DFT results

At the DFT-r2SCAN level, SrAuSn3 in I4mm shows an enthalpy of formation of -0.4 eV atom⁻¹.

At the DFT-HSE06 level, Mg2Ti3O8 in P63mc (remark: or more) shows a maximum eigenvalue of the electron effective mass tensor at the HSE06 level of 50 m_e.

At the DD-RSH-CAM with spin-orbit coupling level, orthorhombic CaHfO3 in Pnma shows a calculated bandgap energy of 7.6 eV.

According to DFT-r2SCAN, the (211) surface of Ho3Tl in Pm-3m has a surface energy of 1.1 J m-2.

At the DFT-r2SCAN level, orthorhombic CoGeAs(110) in Pmn2_1 shows an adsorption energy of the undissociated N2 molecule with the r²SCAN meta-GGA of -0.66 eV.

According to r2SCANh, Ag8ScGa7O16 in C2/m has a net magnetic moment μ of 0.0 μB/atom.

At the DFT-r2SCAN level, Mg2GeO4 in Fd-3m (remark: no self-trapped carrier was found) shows a self-trapping energy of the electron polaron of 0.00 eV.

According to HSE06+D3, tetragonal PbTe3 in P4/mmm has a calculated bandgap energy of 0.0 eV.

At the r2SCAN (on a learned potential's structures, which DFT didn't relax again where its forces were small, with any size correction from that potential's own relaxations) level, trigonal ordered Ba0.5Ca0.5V2N4 in P-31m shows a diffusion barrier of interstitial copper along the most favourable path of 0.591 eV.

At the DFT-r2SCAN level, orthorhombic Sc3CoGe2 in Pnma shows a calculated bandgap energy of 0.0 eV.

According to r2SCANh, tetragonal SrCu16Cd7Sn8S32 in I-42m has a net magnetic moment μ of 0.0 μB/atom.

At the DFT-r2SCAN level, cubic HfPdCuIn in F-43m shows a D_calc of 11.43 g/cm3, an energy relative to the most stable decomposition products of -3 meV atom⁻¹, an E_coh per atom of 4.67 eV atom⁻¹ and a D(E_F) of 0.36 per eV per atom.